Simulation summary

| compound | space group | case | method | specific surface energy [J/m^2] |
|---|---|---|---|---|
| CaScSe2 | P4/nmm | (100) face, d_slab = 7.9 Å | PET-MAD-S 1.6 (machine-learned potential) | 0.87 |
| Y3PSb2 | I4/mmm | (100) face, d_slab = 8.4 Å | PET-OMAD-S (machine-learned potential) | 1.13 |